When a sheet of rhombohedral Sb2Se3 [R-3m] (2 layers) is calculated with DFT (LDA), the cleavage energy is 0.3 J m-2.
We ran PBE+D3(BJ) on a two-dimensional structure of S3 Se1 W2 [Pm] (1 layer) and found that its cleavage energy is 0.5 J m-2.